Computed values

formula; space group; method; energy of formation [eV/atom]
TiReSn₂S₈; C2/m, No. 12; r²SCAN+D3(BJ); -0.73